r2SCAN+rVV10 with HSE06 band edges gives the cubic Mg₂Ge (110)/palmierite-type Ba₃V₂O₈ (011̄2) interface a valence-band edge of Mg₂Ge above that of Ba₃V₂O₈ of 4.54 eV and a conduction-band edge of Mg₂Ge above that of Ba₃V₂O₈ of -0.38 eV.

r2SCAN+rVV10 with HSE06 band edges predicts that the Ruddlesden-Popper Ca₃Ti₂O₇ (100)/tetragonal Ga₂AsP (001) [zincblende (100)] interface has a valence-band edge of Ca₃Ti₂O₇ above that of Ga₂AsP of -3.06 eV and a conduction-band edge of Ca₃Ti₂O₇ above that of Ga₂AsP of -0.79 eV.